{"compound": "CuO2F6", "space_group": "P-1", "system": "at 1 GPa", "method": "r2SCAN+D3(BJ)", "a-axis length [Å]": 4.818, "length of lattice vector b [Å]": 4.797, "unit-cell edge length c [Å]": 4.848, "calculated density [g cm⁻³]": 3.381, "mean nearest-neighbour distance [Å]": 1.620, "⟨dNN⟩ (Cu site, 6-fold coordination) [Å]": 1.760}
{"compound": "HfZrTiS₆", "space_group": "Cm", "method": "r2SCAN+D3(BJ)", "a-axis length [Å]": 13.17, "length of lattice vector b [Å]": 3.577, "unit-cell edge length c [Å]": 8.494, "calculated density [g cm⁻³]": 4.387, "mean nearest-neighbour distance [Å]": 2.480, "conventional unit-cell parameter β [°]": 105.3}
{"compound": "MgY₂Ag", "space_group": "Fm3̄m", "method": "DFT-r2SCAN", "a-axis length [Å]": 7.433, "calculated density [g cm⁻³]": 5.014, "mean nearest-neighbour distance [Å]": 3.219}
{"compound": "ordered Cd₀.₆Zn₀.₄Se₀.₂Te₀.₈", "space_group": "I4̄m2", "method": "DFT-r2SCAN", "a-axis length [Å]": 4.441, "unit-cell edge length c [Å]": 31.57, "calculated density [g cm⁻³]": 5.639, "mean nearest-neighbour distance [Å]": 2.703}